With DFT (r2SCAN), we obtain for Zn4As2IBr (space group I-4) ((100) in-plane biaxial strain of +0.8%) a min. optical phonon freq. at Γ (imag. as negative) of 28.88 cm^-1, a mean high-frequency relative permittivity of 6.650 and a mean long-wavelength refractive index of 2.579.